isolated slab with 4 metal-atom layers built from bulk non-polar Pbcn Hf0.5Zr0.5O2 in the (110) orientation, 5.0 x 5.7 x 5.2 Å reference cell for hkl, interleaved Hf and Zr planes, top and bottom surfaces each with 3 H2O adsorbed per 39 Å² cell
functional: one-shot HSE06 on r2SCAN+rVV10 orbitals and geometries
remark: this method missed its lab check; it may have no barrier to the lower form; some molecules are loosely bound and turn easily; sensitive to the arrangement of H; only metastable; the k-mesh can miss a band edge
ionisation energy (from the bulk band edge, face with the higher vacuum level): 8.19 eV
ionisation energy (from the bulk band edge, face with the lower vacuum level): 7.64 eV

substrate-free ZrO2 film 2 cation layers thick, cut parallel to the (001) plane of the tetragonal P42/nmc crystal, indexed in a 3.6 × 3.6 × 5.2 Å basis, double-sided H2O adsorption, 2 per side per 26 Å² cell
functional: one-shot HSE06 on r2SCAN+rVV10 orbitals and geometries
remark: not checked against measurements; it may have no barrier to the lower form; sensitive to the arrangement of H; only metastable; the k-mesh can miss a band edge
ionisation energy (face with the higher vacuum level): 6.62 eV
ionisation energy (face with the lower vacuum level): 6.00 eV
electron affinity (face with the higher vacuum level): 1.20 eV
electron affinity (face with the lower vacuum level): 0.58 eV